Computed values

Calculations on TaGdO$_4$ [P2/c, #13] with r²SCAN yield a mean spins with what they induce (Gd) of 7 μB. With r²SCAN, we obtain for Ir$_2$SrO$_6$ [P$\bar{3}$1m, #162] a mean spins with what they induce (Ir) of 1.71 μB. With r²SCAN+U+rVV10, we obtain for K2NaMnCl6 [I4/m] a mean spins with what they induce (Mn) of 4 μB. Calculations on LiMoO2 [C2/m] with r²SCAN yield a mean spins with what they induce (Mo) of 2.26 μB. With r²SCAN, we obtain for InAgF$_5$ [Immm, #71] a mean spins with what they induce (Ag) of 1 μB. With r²SCAN, we obtain for γ-LiFeO2 [I41/amd] a mean spins with what they induce (Fe) of 4.74 μB. With r²SCAN+rVV10, we obtain for GdSBr [P21/c] a mean spins with what they induce (Gd) of 7 μB. Calculations on VIn$_2$ZnO$_6$ [P1, #1] with r²SCAN+U yield a mean spins with what they induce (V) of 1 μB. With r²SCAN, we obtain for Fe$_3$Ba$_3$Se$_7$ [P6$_3$mc, #186] (remark: With all its spins parallel, the crystal lies 246 meV per spin above this order in r2SCAN+rVV10, which is far more than in the model. So its spins don't follow the model, and none of these values can be relied on) a mean spins with what they induce (Fe) of 4.17 μB. Calculations on MnCoCsCl$_6$ [C2, #5] with r²SCAN+U+rVV10 yield a mean spins with what they induce (Co) of 3 μB and a mean spins with what they induce (Mn) of 4 μB. With r²SCAN+U, we obtain for MoTi$_3$Sr$_4$O$_{12}$ [C2/m, #12] a mean spins with what they induce (Mo) of 2 μB. Calculations on Hf2Co2Ag [P4/mbm] with r²SCAN yield a mean spins with what they induce (Co) of 0.82 μB. Calculations on VCrS$_3$ [P2$_1$/m, #11] with r²SCAN yield a mean spins with what they induce (Cr) of 3 μB and a mean spins with what they induce (V) of 2 μB. With r²SCAN+rVV10, we obtain for C$_{16}$H$_{20}$CoO$_{10}$ [P$\bar{1}$, #2] a mean spins with what they induce (Co) of 3 μB. With r²SCAN+U, we obtain for CaMgMnO4F [C2/c] a mean spins with what they induce (Mn) of 2 μB. Calculations on ReMgLi$_4$O$_6$ [C2, #5] with r²SCAN yield a mean spins with what they induce (Re) of 1 μB. Calculations on NbMnLaCaO$_6$ [Pc, #7] with r²SCAN+U yield a mean spins with what they induce (Mn) of 5 μB. Calculations on GaCoAg$_2$F$_7$ [Imma, #74] with r²SCAN+U yield a mean spins with what they induce (Co) of 3 μB. With r²SCAN, we obtain for Mn$_2$Zr$_3$Mg [P4/mmm, #123] a mean spins with what they induce (Mn) of 2.61 μB. With r²SCAN+U, we obtain for Sc$_2$CoO$_4$ [Fd$\bar{3}$m, #227] a mean spins with what they induce (Co) of 3 μB. Calculations on RhCuCa$_3$O$_6$ [C2/c, #15] with r²SCAN yield a mean spins with what they induce (Cu) of 0.89 μB and a mean spins with what they induce (Rh) of 0.89 μB. Calculations on CdGaCrO4 [Imma] with r²SCAN+U yield a mean spins with what they induce (Cr) of 3 μB. Calculations on NbCrCa$_2$O$_6$ [I4/m, #87] with r²SCAN+U yield a mean spins with what they induce (Cr) of 3 μB. With r²SCAN, we obtain for Sr₂MnCrN₄ [Pmmn] a mean spins with what they induce (Mn) of 4.82 μB.